- tetragonal WSi2 in I4/mmm, No. 139, N bound to the W vacancy, N next to 4 Si, including the vacancy's formation, N taken from N2 gas, removed W referred to the pure element: RPBE on rescaled r2SCAN geometries (remark: not checked against measurements; vacancy energies converge slowly with the cell's size in this crystal) solution energy (without zero-point energy) 3.88 eV, solution energy (with zero-point energy from r2SCAN) 3.91 eV